crystal & space group & functional & result \\
\hline
orthorhombic GaMgSb & Pnma & DFT (r2SCAN) & total DOS at the Fermi energy calculated with SOC 0.07 per eV per atom \\
monoclinic Nb2Nd4Na2K2O13 & C2/c & DFT (r2SCAN) & incompressibility 89 GPa \\
RbCr2PaO8 & C2/m & DFT (r2SCAN) & calculated density 4.06 g cm⁻³ \\
monoclinic ZrIn2S3 & P2_1/m & hybrid DFT (HSE06) & calculated minimum direct band gap 0.52 eV; calculated fundamental gap including spin–orbit effects 0.29 eV; calculated direct band gap with SOC 0.52 eV \\
cubic Ga12AgLa4 & Im-3m & DFT (r2SCAN) & volume per atom 21.1 Å^3/atom \\
monoclinic Li4P2O8·4H2O & P2_1/c & hybrid DFT (HSE06) & calculated minimum direct band gap 6.44 eV; calculated fundamental gap including spin–orbit effects 6.33 eV \\
trigonal VNb2Ba3O9 & P-3m1 & r²SCAN+U shifted to the HSE06 gap & real part of the refractive index at 589 nm with the electric field perpendicular to c 4.67; RI at 589 nm (along c) 3.96 \\
orthorhombic Rh3HfSc2Si3 & Amm2 & DFT (r2SCAN) & calculated fundamental gap including spin–orbit effects 0.00 eV \\
orthorhombic CuK2P & Cmcm & r²SCAN+rVV10 & incompressibility 28 GPa \\
orthorhombic SnAg2RaS4 & I222 & r²SCAN+rVV10 & first-neighbor distance r(Sn–S) 2.40 Å; first-neighbor distance r(Ag–S) 2.46 Å; first-neighbor distance r(Ra–S) 3.33 Å \\
orthorhombic Cu4Pd3Ni & Immm & DFT (r2SCAN) & electronic DOS at the Fermi energy 0.63 per eV per atom \\
orthorhombic MnLa2Ge3 & Pmm2 & DFT (r2SCAN) & E_f -0.72 eV per atom \\
cubic InY3B & Pm-3m & DFT (r2SCAN) & electronic DOS at the Fermi energy 0.96 per eV per atom \\
La2Ir4CuSn3 & P-4m2 & DFT (r2SCAN) & incompressibility 137 GPa \\
cubic Ni4CoTa & F-43m & r²SCAN + spin-orbit coupling & μ₀M_spin 0.36 T \\
La2CoRu & P21/m & DFT (r2SCAN) & single-crystal elastic constant C11 53.1 GPa; single-crystal elastic constant C12 32.9 GPa; single-crystal elastic constant C13 35.5 GPa; single-crystal elastic constant C22 87.5 GPa; single-crystal elastic constant C23 32.9 GPa; single-crystal elastic constant C33 78.1 GPa \\